Q: What does hybrid DFT (HSE06) give for vacant O site near the boundary between non-crystalline HfO2 and non-crystalline In3GaZn2O8 (at a depth of 2.9 Å in amorphous In3GaZn2O8 from interface 1) (remark: one site in one model; shallow levels aren't counted; includes a wider rearrangement of the stack; a lower structure may be missing)?
A: The stable charge q between the valence and conduction band edges of a-In3GaZn2O8 is 2 e.